First-principles data

An O atom (bonded to 2 In and 1 Ga; 3.29 Å from the defect) at an O vacancy (charge 0; the missing O was bonded to 2 Ga and 1 Zn; nearest metals Zn at 1.4 Å, Ga at 1.7 Å, Ga at 2.8 Å, Ga at 3.6 Å and In at 3.7 Å) in underdense amorphous InGaZnO₄ of density 5.24 g/cm³ was studied in DFT-r2SCAN (remark: not checked against measurements; a learned potential made the glass; with the core hole its sign may differ), where its O 1s binding energy shift in the initial-state approximation, relative to the O mean in the pristine film equals 0.14 eV and its change in the atom's initial-state O 1s binding energy on introducing the defect equals -0.17 eV.